## BiSbSeTe2, sheet
HSE results
remark: doubtful
electron affinity (EA): 4.03 eV

## Y2Te2Se, sheet
HSE results
electron affinity (EA): 4.86 eV